Task: estimate the HISS result for TiCu3LiSe4 in P-43m, cubic.
Answer: calculated lowest direct bandgap 2.991 eV, m_h* (harmonic average over directions) 0.574 m_e, modulus of rigidity (Hill average) 21.40 GPa, VRH Young's modulus 55.16 GPa, C11 77.28 GPa and C12 26.74 GPa

Q: What does LDA give for ordered Zn0.2Cd0.8Se0.2Te0.8 in Imm2, orthorhombic?
A: The effective mass of electrons is 0.04 m_e.

Task: estimate the r2SCANh result for Mg3BN3 in P4/mmm.
Answer: calculated lowest direct bandgap 1.498 eV

Q: What does HSE06 give for ordered Hg0.4Cd0.6S0.2Se0.8 in Imm2, orthorhombic?
A: The calculated E_g is 0.80 eV.

Task: estimate the r2SCAN result for MoN in P63/mmc, hexagonal (+1% uniaxial strain along [0001], other dimensions held).
Answer: lowest ω_opt(Γ) (< 0 if imaginary) 109.3 cm⁻¹

Task: estimate the LAK result for Sc2GaAlN4 in P4/mmm.
Answer: m_h* (harmonic average over directions) 0.336 m_e

Q: What does PET-OMat-S (machine-learned potential) give for Ag3ZnCa8 in P422, tetragonal?
A: The Debye temperature Θ_D from the average sound velocity is 210.5 K.

Q: What does PBEsol give for GaNi3Ba2 in Pmm2, orthorhombic (remark: without LO-TO splitting)?
A: The highest Γ-point phonon frequency is 231 cm⁻¹.